We ran PBE on Ga3Al2Sb2As3 (space group R3m) and found that its density is 4.601 g/cm3, its nearest-neighbor distance averaged over all atoms is 2.538 Å, its unit-cell parameter a is 4.211 Å, its lattice constant c is 51.57 Å and its average Sb-site bond length (4 nearest neighbors) is 2.645 Å.